Q: What does optB88-vdW give for B2NP (Amm2) (at 3 GPa)?
A: The m_e* is 0.41 m0.

Task: estimate the MACE-MPA-0 (machine-learned potential) result for GaInSc2S6 (P-6m2, #187).
Answer: polycrystalline shear modulus in the Voigt-Reuss-Hill approximation 20.53 GPa, VRH-averaged elastic modulus E 56.60 GPa, elastic stiffness constant C11 102.0 GPa, elastic stiffness constant C12 77.62 GPa, elastic stiffness constant C13 57.56 GPa and elastic stiffness constant C33 108.2 GPa